Relaxed structures from a DFT study of Ga on As's site near the interface of Al2O3 on In0.5Ga0.5As(110)

They can include metastable forms and reference structures, such as a clean host or a free molecule. Learned potentials proposed many of the starting structures, and made any amorphous part.

A periodic cell (Al60As53Ga31H4In24O90, charge +4), relaxed in r2SCAN:
262
Lattice="11.849 0 0 0 12.4576 0 0.4713 -0.3127 30.4117" pbc="T T T"
As 1.684 4.101 0.16
As 1.702 8.174 0.223
As 7.353 8.251 0.157
As 1.674 12.404 0.311
As 7.826 4.133 0.416
Ga 3.153 6.104 0.465
Ga 9.082 1.879 0.605
Ga 8.898 6.444 0.63
Ga 8.926 10.026 0.698
Ga 2.793 10.266 0.734
Ga 2.812 2.06 0.818
As 7.732 12.272 0.79
H 8.538 12.298 2.076
In 0.228 4.12 2.337
In 0.274 8.215 2.408
In 6.076 8.205 2.43
In 6.145 4.153 2.454
As 10.443 6.198 2.538
In 0.19 12.345 2.465
As 10.497 2.024 2.605
As 4.479 2.123 2.621
As 4.454 6.165 2.588
As 10.45 10.245 2.617
As 4.424 10.255 2.584
In 5.856 12.393 2.659
Ga 9.013 2.007 4.599
As 1.697 4.118 4.575
As 7.672 4.109 4.604
Ga 3.122 6.145 4.634
Ga 9.047 6.175 4.591
As 1.743 8.223 4.601
As 7.647 8.242 4.56
Ga 3.074 10.302 4.641
Ga 9.006 10.311 4.622
As 1.738 12.404 4.612
As 7.614 12.404 4.649
Ga 3.077 2.049 4.671
In 0.105 4.106 6.647
In 6.054 8.249 6.63
In 0.107 8.263 6.631
In 0.131 -0.037 6.663
In 6.049 -0.027 6.734
As 10.361 2.036 6.697
In 6.067 4.099 6.674
As 4.463 6.175 6.71
As 10.362 6.192 6.699
As 4.471 10.341 6.683
As 10.367 10.355 6.687
As 4.442 2.049 6.756
Ga 3.039 6.192 8.715
Ga 8.987 6.179 8.749
As 1.704 8.276 8.717
As 7.651 8.271 8.721
Ga 3.087 10.333 8.711
Ga 9.015 10.349 8.745
As 1.715 -0.046 8.761
As 7.647 -0.025 8.812
Ga 3.067 2.026 8.822
Ga 9.006 2.04 8.76
As 1.689 4.114 8.783
As 7.631 4.105 8.792
As 4.48 10.328 10.747
In 11.988 -0.035 10.841
In 11.897 4.204 10.836
As 4.468 6.142 10.752
In 6.083 8.245 10.804
In 11.962 8.291 10.778
As 10.355 10.363 10.814
In 6.049 -0.047 10.884
As 4.41 2.024 10.94
As 10.383 2.054 10.861
In 6.07 4.05 10.9
As 10.318 6.25 10.851
Ga 3.382 6.598 12.838
Ga 3.203 10.312 12.822
Ga 8.922 10.33 12.819
As 1.764 -0.132 12.92
Ga 8.987 2.01 12.919
Ga 1.536 3.563 12.927
Ga 8.984 6.172 12.943
As 7.596 8.227 12.936
As 1.7 8.32 12.873
As 7.598 -0.03 12.985
As 7.635 4.098 12.992
Ga 3.257 1.815 13.15
As 10.261 10.253 14.832
As 4.563 10.351 14.854
In 11.892 12.261 14.892
As 10.432 1.945 14.964
As 4.364 6.09 14.977
As 10.4 6.188 14.986
In 6.02 8.185 15.048
In 11.952 8.305 14.966
In 6.089 4.034 15.121
As 4.543 1.946 15.235
In 11.875 4.062 15.221
In 6.261 -0.089 15.27
Ga 2.605 6.468 16.712
Ga 3.025 10.315 16.736
As 1.636 -0.08 16.925
Ga 8.942 10.198 16.919
As 7.971 3.791 17.006
Ga 2.832 2.025 17.052
Ga 9.023 5.999 17.069
As 7.562 8.04 17.179
As 1.382 8.5 17.152
As 1.545 4.261 17.304
As 7.878 -0.058 17.35
Ga 9.721 1.725 17.453
H 4.02 10.422 17.947
H 7.145 3.969 18.259
O 3.592 6.638 18.331
O 10.332 10 18.28
O 10.909 2.862 18.491
O 3.398 1.462 18.896
O 9.972 5.558 18.869
O 10.484 0.533 18.996
O 5.002 4.07 19.148
Al 11.355 4.492 19.198
Al 10.969 11.362 19.213
Al 2.106 0.139 19.313
Al 3.827 5.297 19.432
Al 3.862 7.858 19.589
Al 7.028 8.46 19.643
O 5.165 9.04 19.57
Al 9.738 9.109 19.727
O 8.046 9.89 19.674
O 0.783 11.196 19.72
O 8.747 7.669 19.846
Al 11.192 1.849 20.02
Al 4.03 2.689 20.005
O 6.264 11.591 20.033
O 2.775 4.1 20.22
O 3.192 11.27 20.226
O 1.115 1.365 20.288
Al 8.983 6.044 20.274
O 2.274 8.36 20.329
Al 4.86 10.627 20.339
O 5.935 2.293 20.421
Al 6.249 4.009 20.431
O 0.674 5.672 20.389
O 7.344 5.388 20.537
O 4.531 6.522 20.534
Al 1.868 10.106 20.538
O 11.274 8.545 20.653
Al 6.306 0.673 20.791
O 10.901 3.606 20.779
O 10.069 10.762 20.755
Al 8.093 11.194 20.789
Al 0.764 7.384 20.896
O 8.045 0.524 21.104
O 6.701 7.953 21.401
Al 1.669 4.61 21.511
Al 5.937 6.327 21.631
O 10.658 1.17 21.686
O 3.547 2.153 21.68
Al 1.862 1.782 21.826
O 5.44 4.508 21.931
O 9.807 5.941 21.882
Al 11.165 9.954 21.987
O 5.215 0.394 22.085
O 4.973 10.181 22.098
Al 8.999 1.403 22.248
O 1.173 9.963 22.152
Al 10.166 4.207 22.282
O 7.75 10.484 22.407
O 1.131 3.202 22.528
O 8.715 3.135 22.623
Al 6.446 9.254 22.569
O 2.628 5.446 22.718
O 0.555 7.058 22.696
O 1.407 0.493 22.973
Al 4.807 1.961 23.02
Al 10.616 7.15 23.022
Al 11.458 0.413 23.074
O 5.191 6.601 23.19
O 10.407 8.877 23.18
O 11.019 11.235 23.31
Al 4.736 11.589 23.251
Al 4.328 5.029 23.37
O 8.924 0.428 23.723
O 11.117 4.391 23.736
Al 1.945 9.656 23.723
O 2.873 8.175 23.831
O 6.43 1.943 23.903
Al 1.954 6.612 23.925
Al 7.937 11.381 23.98
Al 7.561 3.287 24.135
O 4.258 3.408 24.057
O 3.197 10.875 24.14
O 4.072 0.724 24.175
O 6.116 8.743 24.198
O 6.232 11.666 24.203
Al 0.449 2.997 24.315
O 11.163 1.561 24.371
Al 4.511 7.657 24.419
Al 2.33 0.569 24.503
O 10.109 6.714 24.639
Al 10.697 10.03 24.616
O 6.877 4.739 24.671
O 3.589 6.024 24.926
O 0.675 9.671 24.921
O 2.044 2.24 24.979
O 8.846 10.256 24.974
Al 9.49 1.272 25.239
Al 5.974 0.64 25.298
Al 11.214 5.338 25.279
O 8.798 2.91 25.363
O 0.892 6.394 25.399
Al 3.684 2.791 25.599
O 12.063 3.838 25.874
Al 6.539 8.512 25.915
O 2.045 -0.208 26.046
O 7.7 0.442 25.97
Al 3.315 11.012 25.974
O 7.503 7.01 26.08
O 4.803 8.186 26.145
Al 9.251 7.03 26.169
Al 6.826 5.312 26.302
O 4.913 11.472 26.335
O 5.001 1.799 26.363
O 10.759 10.32 26.397
Al 3.772 5.613 26.661
O 2.983 3.989 26.755
O 10.183 5.651 26.779
O 2.506 9.707 26.837
Al 0.645 9.943 26.779
Al 8.961 10.096 26.803
O 10.073 1.405 26.89
O 7.113 9.817 26.953
O 5.359 5.439 27.116
Al 1.172 6.812 27.148
Al 8.964 3.047 27.164
Al 1.31 3.669 27.249
O 9.432 8.367 27.302
O 7.712 4.306 27.495
O 2.887 6.961 27.457
Al 3.722 8.565 27.532
O 12.148 8.272 27.61
Al 7.896 0.33 27.736
Al 5.733 10.73 27.722
Al 1.748 0.329 27.796
O 0.936 1.981 27.83
O 0.736 5.263 27.968
O 0.497 11.467 27.977
O 9.057 11.463 28.001
Al 4.943 1.207 28.107
Al 11.076 1.855 28.241
O 6.262 -0.126 28.328
O 3.366 0.566 28.284
O 8.014 1.983 28.278
O 10.384 3.499 28.332
Al 10.848 5.199 28.356
O 4.699 9.588 28.53
Al 10.653 8.246 28.621
Al 6.921 3.314 28.849
Al 10.714 11.476 28.773
O 5.403 2.56 29.076
O 10.509 6.596 29.371
O 10.695 0.709 29.514
O 10.581 9.807 29.5
H 4.708 5.834 29.753

A periodic cell (Al60As53Ga31H4In24O90, charge +4), relaxed in r2SCAN:
262
Lattice="11.849 0 0 0 12.4576 0 0.4713 -0.3127 30.4117" pbc="T T T"
As 1.679 4.092 0.189
As 7.369 8.252 0.171
As 1.743 8.172 0.267
As 1.691 12.406 0.331
As 7.836 4.132 0.416
Ga 3.171 6.072 0.475
Ga 9.1 1.884 0.614
Ga 8.912 6.441 0.633
Ga 8.941 10.03 0.702
Ga 2.808 10.276 0.77
As 7.749 12.276 0.806
Ga 2.823 2.063 0.851
H 8.556 12.301 2.091
In 0.242 4.117 2.382
In 0.278 8.215 2.427
In 6.091 8.201 2.446
In 6.166 4.151 2.469
As 10.453 6.195 2.548
In 0.205 12.349 2.487
As 10.508 2.022 2.624
As 4.496 2.123 2.644
As 4.467 6.161 2.597
As 4.443 10.255 2.616
As 10.463 10.25 2.627
In 5.877 12.394 2.685
As 1.757 -0.048 4.633
Ga 9.031 2.012 4.629
As 1.716 4.117 4.619
As 7.685 4.106 4.618
Ga 3.135 6.15 4.646
Ga 9.061 6.173 4.606
As 1.756 8.227 4.621
As 7.66 8.241 4.579
Ga 9.019 10.309 4.633
Ga 3.099 2.05 4.702
Ga 3.085 10.307 4.67
As 7.632 12.404 4.678
In 0.14 -0.032 6.678
As 10.375 2.036 6.732
In 0.121 4.108 6.701
In 6.089 4.101 6.698
As 4.477 6.172 6.715
As 10.377 6.191 6.714
In 6.071 8.247 6.655
In 0.115 8.266 6.65
As 4.484 10.338 6.714
As 10.381 10.361 6.698
In 6.063 -0.03 6.763
As 4.461 2.049 6.782
As 1.709 8.269 8.736
As 7.668 8.279 8.747
Ga 3.082 10.33 8.736
Ga 9.021 10.353 8.747
As 1.718 -0.047 8.777
Ga 9.019 2.041 8.801
As 1.751 4.117 8.84
As 7.646 4.105 8.82
Ga 3.101 6.217 8.75
Ga 8.997 6.182 8.762
As 7.65 -0.022 8.854
Ga 3.097 2.004 8.854
In 11.808 4.168 10.734
As 4.491 6.207 10.773
In 6.084 8.274 10.818
In 11.976 8.313 10.814
As 4.472 10.339 10.774
As 10.349 10.366 10.822
In 6.019 -0.028 10.907
In 11.996 -0.05 10.861
As 10.366 2.016 10.942
In 6.038 4.093 10.899
As 10.326 6.268 10.893
As 4.391 2.05 10.975
Ga 3.063 6.284 12.752
Ga 3.177 10.293 12.845
Ga 8.909 10.329 12.824
As 7.598 8.228 12.942
As 1.726 8.31 12.874
As 1.743 12.292 12.94
As 7.575 -0.039 13.001
Ga 8.93 2.02 12.987
Ga 1.986 4.066 12.999
As 7.584 4.099 13.018
Ga 8.957 6.155 12.967
Ga 3.092 1.845 13.127
As 10.252 10.241 14.828
As 4.335 6.115 14.907
In 11.934 8.275 14.918
As 4.523 10.314 14.888
In 11.866 12.256 14.9
As 10.396 1.923 15.002
As 10.411 6.143 14.967
In 6.003 8.162 15.031
In 11.911 3.996 15.095
As 4.482 1.951 15.186
In 6.018 4.057 15.154
In 6.177 -0.101 15.256
Ga 2.62 6.441 16.667
Ga 2.949 10.258 16.745
As 1.617 -0.099 16.926
Ga 8.93 10.141 16.908
Ga 2.819 2.013 17.033
As 7.949 3.765 17.013
Ga 9.04 5.963 17.055
As 1.325 8.431 17.13
As 1.532 4.24 17.238
As 7.559 7.998 17.165
As 7.882 -0.094 17.267
Ga 9.707 1.744 17.457
H 3.92 10.326 17.979
H 7.18 3.957 18.3
O 3.581 6.639 18.307
O 10.327 10.001 18.267
O 10.913 2.865 18.489
O 3.393 1.46 18.882
O 9.967 5.552 18.86
O 10.463 0.539 18.986
O 4.994 4.072 19.131
Al 11.356 4.494 19.186
Al 10.968 11.368 19.192
Al 2.104 0.141 19.305
Al 3.819 5.301 19.41
Al 3.861 7.865 19.556
Al 7.032 8.458 19.628
O 5.173 9.043 19.556
Al 9.741 9.112 19.717
O 8.044 9.893 19.658
O 0.777 11.198 19.719
O 8.753 7.674 19.843
Al 11.19 1.853 20.012
Al 4.026 2.692 19.985
O 6.262 11.604 20.002
O 2.766 4.101 20.197
O 3.193 11.278 20.221
O 1.111 1.366 20.279
Al 8.98 6.046 20.263
O 2.275 8.365 20.306
Al 4.864 10.632 20.322
O 5.934 2.296 20.4
Al 6.244 4.013 20.408
O 0.673 5.674 20.367
O 7.339 5.393 20.524
O 4.528 6.527 20.509
Al 1.871 10.11 20.527
O 11.276 8.55 20.641
O 10.068 10.766 20.741
Al 6.307 0.678 20.777
O 10.905 3.611 20.774
Al 8.102 11.196 20.777
Al 0.766 7.388 20.874
O 8.046 0.526 21.092
O 6.701 7.954 21.386
Al 1.666 4.612 21.494
Al 5.931 6.33 21.609
O 10.657 1.172 21.676
O 3.549 2.156 21.665
Al 1.864 1.785 21.813
O 5.434 4.51 21.911
O 9.806 5.944 21.872
Al 11.171 9.959 21.973
O 5.221 0.399 22.074
O 1.178 9.963 22.142
O 4.981 10.188 22.081
Al 8.997 1.405 22.239
Al 10.165 4.211 22.273
O 7.753 10.486 22.393
O 1.133 3.205 22.517
O 8.715 3.137 22.616
Al 6.45 9.254 22.553
O 2.627 5.447 22.702
O 0.556 7.057 22.677
O 1.409 0.498 22.962
Al 4.809 1.964 23.007
Al 10.618 7.154 23.007
Al 11.459 0.418 23.063
O 5.189 6.603 23.172
O 10.413 8.882 23.167
Al 4.742 11.592 23.239
O 11.024 11.239 23.297
Al 4.327 5.031 23.351
O 8.926 0.43 23.714
O 11.118 4.396 23.725
Al 1.95 9.658 23.712
O 2.875 8.175 23.817
O 6.432 1.946 23.895
Al 1.955 6.615 23.908
O 4.26 3.411 24.044
Al 7.941 11.381 23.967
Al 7.563 3.29 24.128
O 3.206 10.873 24.128
O 4.073 0.726 24.162
O 6.122 8.743 24.182
O 6.237 11.67 24.192
Al 0.449 3.002 24.302
O 11.165 1.565 24.361
Al 4.514 7.658 24.402
Al 2.332 0.577 24.491
O 10.113 6.72 24.627
Al 10.704 10.034 24.604
O 6.881 4.743 24.665
O 3.591 6.026 24.912
O 0.681 9.674 24.911
O 2.046 2.246 24.971
O 8.854 10.26 24.963
Al 9.493 1.275 25.232
Al 5.977 0.642 25.29
Al 11.216 5.344 25.267
O 8.801 2.913 25.356
O 0.896 6.4 25.386
Al 3.688 2.796 25.587
O 12.065 3.844 25.86
Al 6.543 8.516 25.899
O 2.049 -0.205 26.032
O 7.704 0.446 25.964
Al 3.321 11.016 25.96
O 7.509 7.015 26.071
O 4.807 8.188 26.126
Al 9.257 7.037 26.159
Al 6.831 5.317 26.295
O 4.917 11.479 26.324
O 5.001 1.801 26.355
O 10.767 10.326 26.387
Al 3.776 5.618 26.647
O 2.987 3.995 26.744
O 10.19 5.66 26.77
O 2.512 9.712 26.826
Al 0.651 9.947 26.77
Al 8.967 10.102 26.793
O 10.079 1.409 26.883
O 7.119 9.822 26.937
O 5.362 5.449 27.107
Al 1.176 6.815 27.135
Al 8.967 3.05 27.157
Al 1.313 3.673 27.231
O 9.439 8.373 27.294
O 2.89 6.967 27.447
O 7.716 4.309 27.49
Al 3.729 8.568 27.515
O 12.157 8.276 27.608
Al 7.9 0.333 27.731
Al 5.739 10.733 27.709
Al 1.751 0.337 27.777
O 0.939 1.988 27.821
O 0.743 5.265 27.958
O 0.505 11.474 27.974
O 9.063 11.466 27.996
Al 4.942 1.21 28.1
Al 11.08 1.861 28.235
O 6.265 -0.123 28.319
O 3.365 0.568 28.28
O 8.022 1.986 28.274
O 10.389 3.505 28.323
Al 10.854 5.204 28.347
O 4.709 9.586 28.512
Al 10.657 8.251 28.615
Al 6.928 3.315 28.845
Al 10.72 11.481 28.77
O 5.409 2.563 29.067
O 10.518 6.6 29.366
O 10.703 0.715 29.512
O 10.589 9.81 29.497
H 4.711 5.812 29.75

A periodic cell (Al60As53Ga31H4In24O90, net moment 2 μB), relaxed in r2SCAN:
262
Lattice="11.849 0 0 0 12.4576 0 0.4713 -0.3127 30.4117" pbc="T T T"
As 1.657 4.141 0.134
As 1.631 8.249 0.169
As 7.358 8.272 0.171
As 1.64 -0.002 0.297
As 7.815 4.155 0.428
Ga 3.097 6.208 0.473
Ga 9.067 1.912 0.648
Ga 8.894 6.465 0.66
Ga 8.935 10.037 0.724
Ga 2.74 10.314 0.798
As 7.725 12.291 0.794
Ga 2.773 2.114 0.852
H 8.535 12.303 2.075
In 0.228 4.142 2.349
In 0.28 8.235 2.424
In 6.119 4.182 2.496
As 10.443 6.214 2.55
In 6.06 8.226 2.46
In 0.175 12.373 2.485
As 10.491 2.044 2.623
As 4.461 2.134 2.618
As 4.436 6.18 2.567
As 4.407 10.273 2.594
As 10.451 10.257 2.631
In 5.846 12.414 2.694
As 1.736 -0.043 4.614
Ga 9.009 2.034 4.645
As 1.699 4.133 4.574
As 7.67 4.12 4.615
Ga 3.131 6.17 4.648
Ga 9.044 6.199 4.628
As 1.745 8.233 4.608
As 7.641 8.255 4.574
Ga 9.003 10.328 4.649
As 7.611 -0.042 4.663
Ga 3.07 2.07 4.691
Ga 3.075 10.321 4.681
In 0.136 -0.034 6.69
As 10.373 2.031 6.716
In 0.12 4.111 6.676
In 6.072 4.107 6.713
As 4.465 6.173 6.714
As 10.375 6.185 6.714
In 0.121 8.261 6.667
In 6.061 8.25 6.677
As 4.467 10.334 6.713
As 10.381 10.349 6.693
In 6.047 -0.03 6.77
As 4.446 2.046 6.754
As 1.717 -0.04 8.78
As 7.653 -0.035 8.83
Ga 3.082 2.039 8.837
Ga 9.015 2.037 8.8
As 1.712 4.116 8.788
As 7.646 4.104 8.815
Ga 3.088 6.193 8.765
Ga 9.008 6.184 8.79
As 1.707 8.263 8.753
As 7.668 8.27 8.752
Ga 3.079 10.335 8.76
Ga 9.023 10.349 8.76
As 4.472 6.201 10.796
In 6.071 8.257 10.828
As 4.482 10.338 10.784
As 10.354 10.35 10.828
In 6.035 -0.018 10.904
In 11.977 -0.037 10.871
As 4.411 2.029 10.931
As 10.363 2.038 10.893
In 6.026 4.096 10.898
In 11.946 4.128 10.88
As 10.359 6.206 10.883
In 11.973 8.283 10.852
Ga 3.033 6.214 12.801
Ga 8.911 10.351 12.84
As 1.755 -0.132 12.93
Ga 1.855 4.088 12.94
As 7.605 8.234 12.949
As 1.755 8.303 12.894
Ga 3.167 10.319 12.854
As 7.581 -0.016 13.012
Ga 8.968 2.03 12.966
As 7.593 4.109 13.013
Ga 8.982 6.171 12.958
Ga 3.041 1.957 13.064
As 10.258 10.273 14.85
In 11.85 -0.138 14.867
As 4.353 6.159 14.928
In 11.947 8.314 14.93
As 4.569 10.382 14.877
As 10.439 2.02 14.978
In 12.027 4.065 15.034
As 10.432 6.162 14.983
In 5.991 8.2 15.039
In 5.98 4.081 15.129
As 4.463 1.964 15.162
In 6.239 -0.028 15.316
Ga 2.624 6.454 16.668
Ga 3.009 10.308 16.738
As 1.601 -0.091 16.928
Ga 8.923 10.242 16.915
Ga 2.813 2.02 17.017
As 7.92 3.821 16.982
Ga 9.022 6.01 17.006
As 1.376 8.474 17.143
As 7.571 8.05 17.164
Ga 9.61 1.757 17.328
As 1.51 4.256 17.315
As 7.828 -0.04 17.431
H 3.973 10.425 17.988
H 7.184 3.979 18.299
O 3.593 6.63 18.315
O 10.333 9.974 18.279
O 10.825 2.811 18.461
O 3.404 1.432 18.905
O 9.976 5.53 18.857
O 10.47 0.479 19.032
O 4.978 4.048 19.134
Al 11.348 4.431 19.097
Al 10.982 11.333 19.194
Al 2.104 0.128 19.29
Al 3.784 5.268 19.387
Al 3.861 7.832 19.57
Al 7.039 8.424 19.61
O 5.162 9.011 19.573
Al 9.739 9.088 19.716
O 8.045 9.856 19.677
O 0.786 11.168 19.734
O 8.763 7.647 19.877
Al 11.173 1.812 19.969
Al 4.022 2.668 19.994
O 6.263 11.552 20.062
O 2.774 4.068 20.234
O 1.108 1.348 20.279
Al 8.998 6.012 20.252
O 2.295 8.351 20.346
Al 4.852 10.597 20.324
O 3.196 11.265 20.252
O 5.935 2.283 20.415
Al 6.241 4 20.389
O 0.707 5.686 20.41
O 7.344 5.373 20.534
O 4.513 6.481 20.519
Al 1.882 10.093 20.535
O 10.946 3.593 20.746
O 11.285 8.529 20.66
Al 6.31 0.658 20.762
O 10.066 10.733 20.755
Al 8.096 11.181 20.757
Al 0.785 7.38 20.893
O 8.043 0.508 21.107
O 6.691 7.929 21.385
Al 1.658 4.598 21.497
Al 5.93 6.304 21.602
O 10.667 1.175 21.69
O 3.549 2.133 21.683
Al 1.859 1.77 21.806
O 5.443 4.482 21.916
O 9.822 5.916 21.874
Al 11.174 9.94 21.967
O 5.239 0.395 22.082
O 4.972 10.168 22.1
Al 9.008 1.389 22.232
Al 10.208 4.184 22.249
O 1.183 9.951 22.153
O 7.754 10.466 22.389
O 1.138 3.185 22.533
Al 6.45 9.236 22.542
O 8.741 3.124 22.608
O 2.619 5.426 22.72
O 0.565 7.065 22.707
O 1.416 0.483 22.969
Al 4.821 1.957 23.003
Al 10.623 7.138 23.002
Al 11.468 0.406 23.063
O 5.192 6.58 23.173
O 10.413 8.867 23.172
Al 4.754 11.586 23.239
Al 4.32 5.013 23.339
O 11.029 11.227 23.295
O 8.932 0.419 23.715
O 11.127 4.372 23.731
Al 1.96 9.651 23.715
O 2.887 8.168 23.825
O 6.448 1.949 23.894
Al 1.958 6.607 23.916
Al 7.951 11.364 23.944
Al 7.592 3.285 24.111
O 4.273 3.403 24.054
O 3.204 10.879 24.138
O 4.089 0.719 24.168
O 6.131 8.724 24.178
O 6.253 11.667 24.192
Al 0.465 2.981 24.313
O 11.178 1.543 24.375
Al 4.522 7.638 24.404
Al 2.345 0.552 24.496
O 6.928 4.745 24.65
O 10.123 6.705 24.627
Al 10.709 10.021 24.594
O 3.593 6.016 24.913
O 0.69 9.664 24.909
O 2.06 2.225 24.971
O 8.854 10.251 24.954
Al 9.499 1.26 25.234
Al 5.998 0.646 25.28
O 8.819 2.904 25.35
Al 11.229 5.326 25.27
O 0.902 6.389 25.392
Al 3.693 2.78 25.59
O 12.087 3.831 25.871
Al 6.55 8.507 25.897
O 2.05 -0.214 26.048
O 7.718 0.454 25.966
Al 3.325 11.016 25.977
O 7.521 7.009 26.069
O 4.816 8.173 26.126
Al 9.271 7.028 26.159
O 5.023 1.799 26.345
Al 6.85 5.306 26.281
O 4.932 11.464 26.311
O 10.768 10.318 26.366
Al 3.778 5.603 26.646
O 2.99 3.98 26.748
O 10.192 5.641 26.767
O 2.518 9.701 26.826
Al 0.65 9.943 26.766
Al 8.979 10.095 26.785
O 10.085 1.405 26.884
O 7.132 9.816 26.925
O 5.372 5.429 27.073
Al 1.179 6.815 27.141
Al 8.983 3.044 27.153
Al 1.32 3.663 27.27
O 9.448 8.367 27.288
O 2.897 6.956 27.435
O 7.733 4.307 27.479
Al 3.734 8.558 27.523
O 12.145 8.273 27.58
Al 7.921 0.335 27.733
Al 5.755 10.73 27.699
Al 1.759 0.31 27.832
O 0.944 1.966 27.824
O 0.738 5.271 27.953
O 0.495 11.449 27.962
O 9.075 11.46 27.982
Al 4.966 1.213 28.092
O 3.398 0.553 28.241
Al 11.085 1.847 28.245
O 6.282 -0.125 28.306
O 8.035 1.989 28.272
O 10.403 3.498 28.316
Al 10.852 5.202 28.356
O 4.734 9.579 28.488
Al 10.664 8.249 28.624
Al 10.723 11.475 28.791
Al 6.95 3.324 28.854
O 5.427 2.576 29.036
O 10.511 6.602 29.355
O 10.698 0.702 29.507
O 10.585 9.808 29.492
H 4.641 5.902 29.738
